{"compound": "Ni2SeS", "space_group": "P-3m1", "system": "periodic 2/2 multilayer", "method": "PET-OMat-S (machine-learned potential)", "volume [Å³ per atom]": 14.4}